HO₂⁻-mediated Ge–Ge bond oxidation of the Ge model cluster GeH₂(GeH₃)–GeH₃ in water (etchant conc. 1 M, single-step oxidation, 3 added explicit H₂O) was studied in PBE0-D3(BJ)/SMD//B3LYP-D4 (remark: this method missed its lab check; ωB97M-V's barriers for Ge and SiGe are far above those from measured etch rates), where its activation free energy at 25 °C (largest rise from the reactants or any earlier minimum) equals 109.8 kJ mol⁻¹ and its log10 of the pseudo-first-order Eyring rate constant per bond in s⁻¹ at 25 °C and 1 mol/L etchant equals -6.4. The reaction O-H* + SiMe2(nBu)(NMe2) → O-SiMe2(nBu)* + HNMe2 (SiMe2(nBu)(NMe2) = butyl(dimethylamino)dimethylsilane) on amorphous Al2O3 with 7.2 OH per nm² (2.22 nm² cell, gas at 10 Pa) was studied in transition-state theory on rev-vdW-DF2//r2SCAN+rVV10 (remark: this method missed its lab check on sticking probabilities; a lower path may exist; one patch of a glass that a learned potential made; the slab has a lower form), where its log10 of the site-normalised net rate (s⁻¹) at 150 °C, parallel reactions not considered equals -2.8, its log10 of the site-normalised net rate (s⁻¹) at 250 °C, parallel reactions not considered equals -3.2, its log10 of the site-normalised net rate (s⁻¹) at 350 °C, parallel reactions not considered equals -3.4 and its log10 of the site-normalised net rate (s⁻¹) at 450 °C, parallel reactions not considered equals -3.6. Within LAK on r2SCAN geometries, an O atom (bonded to 1 Ga and 3 Zn; 2.81 Å from the defect) at interstitial H (charge -1; as a hydroxyl; nearest metals Ga at 2.4 Å, Zn at 2.5 Å, Zn at 2.6 Å, Ga at 2.8 Å and Ga at 3.0 Å) in amorphous In-Ga-Zn oxide (In:Ga:Zn = 1:1:4) (remark: such values missed their lab check; a learned potential made the glass; it may ionize in a larger cell; metals trap two of the electrons, and in HSE06 such forms are almost never as stable as charge +1) is found to have a C_Q(¹⁷O) of 2.22 MHz. a pair of neutral C and Fe atoms in vacuum (collision: head-on, energy: CM frame, electronic state: lowest found) was studied in scalar-relativistic CCSD(T) (remark: not checked against measurements), where its apsis of the collision at 1000 eV equals 0.3349 angstrom and its apsis of the collision at 3000 eV equals 0.2075 angstrom. the surface step CH₃NC(CH₃)NCH(ads) → CH₃NC(CH₃)N(ads) + CH(ads) on CsCl-structured RuSi(110) with mixed Ru/Si termination was studied in harmonic transition-state theory on RPBE//rev-vdW-DF2, where its lg(k_fwd/s⁻¹) at 200 °C equals 2.1, its lg(k_fwd/s⁻¹) at 300 °C equals 4.0, its lg(k_fwd/s⁻¹) at 400 °C equals 5.4 and its lg(k_rev/s⁻¹) at 300 °C, site-normalised, unit coverages equals 5.9. Within r2SCAN, an O atom (bonded to 4 In; 3.25 Å from the defect) at an O vacancy holding two H (charge +2; as one H on metal and a hydroxyl; the missing O was bonded to 4 In; nearest metals In at 2.0 Å, In at 2.1 Å, In at 2.7 Å, In at 2.8 Å and In at 3.8 Å) in amorphous In2O3 (remark: such values missed their lab check; a learned potential made the glass) is found to have a C_Q(¹⁷O) of 2.32 MHz and a quadrupole asymmetry parameter η of 0.83. Within PBEsol on rescaled r2SCAN geometries, H at an interstitial site in RuAl in Pm3̄m (1 bar H₂ atmosphere, in the absence of compound formation) (remark: not checked against measurements) is found to have a log₁₀ solubility of H (H/host atomic ratio) at 100 °C of -6.5, a log₁₀ solubility of H (H/host atomic ratio) at 400 °C of -4.9 and a log₁₀ solubility of H (H/host atomic ratio) at 800 °C of -4.1. the gas-phase dissociation InMe(SMe) → In(SMe) + CH3 was studied in r2SCAN-D4//ωB97X-D3(BJ) (remark: not checked against measurements), where its bond cleavage energy at 0 K equals 0.85 eV. An O atom (bonded to 2 In and 2 Zn at 1.95 to 2.34 Å) in amorphous multicomponent oxide with In, Ga and Zn cations in a mole ratio of 2:1:1 (sample 4, generated by quenching, no defect introduced) was studied in HSE06 on r2SCAN geometries (remark: such values missed their lab check; a learned potential made the glass), where its C_Q(¹⁷O) equals 1.37 MHz. Within one-shot HSE06 on r2SCAN+rVV10 orbitals and geometries, a freestanding HfO₂ membrane with (100) faces and 6 cation layers, derived from the antipolar orthorhombic Pbca polymorph (+1.5% biaxially strained bare slab, indexed to a 10.0 × 5.2 × 5.0 Å cell) (remark: not checked against measurements; it may have no barrier to the lower form; only metastable) is found to have an E_surf (mean of both faces, relative to the equally strained crystal) of 1.86 J/m^2 and an energy relative to the unstrained bulk monoclinic (P21/c) phase of 601.5 meV per cation. Within r2SCAN, boron at the [11̄0] tilt Σ11 (113) symmetric coincidence-site-lattice grain boundary in FCC Ir (most stable interstitial site, solute coverage of 1 atom per 0.86 nm²) (remark: this method missed its lab check) is found to have an E_seg vs. interstitial solute in bulk Ir (E_seg < 0: segregation favored) of -1.12 eV. a pair of neutral S and Os atoms in vacuum (collision: head-on, energy: CM frame, electronic state: lowest found) was studied in scalar-relativistic MP2 (remark: not checked against measurements; lacks spin-orbit coupling, which matters here; far from CCSD(T), as second order isn't enough), where its apsis of the collision at 10 eV equals 1.431 angstrom.